Simulation summary

TiReSi (P-62m), (10-10) surface, 13.7 Å film by PBE (remark: doubtful: it includes the strain energy of another functional's geometry) -> surface energy 2.92 J/m2